DFT results

| Crystal | Space group | Case | Method | Remark | Result | observed |
|---|---|---|---|---|---|---|
| PtSnS | P213 | Te at the S position (TeS), 1 in 8 | GGA-PBE | doubtful: it includes the strain energy of another functional's geometry | ΔE_sub 0.67 eV | - |
| SrZrO3 | Imma | - | MS2 | doubtful: it includes the strain energy of another functional's geometry | formation energy -3.49 eV/atom | SrZrO3 (Pnma): formation enthalpy -422.6 kcal/mol (298 K) |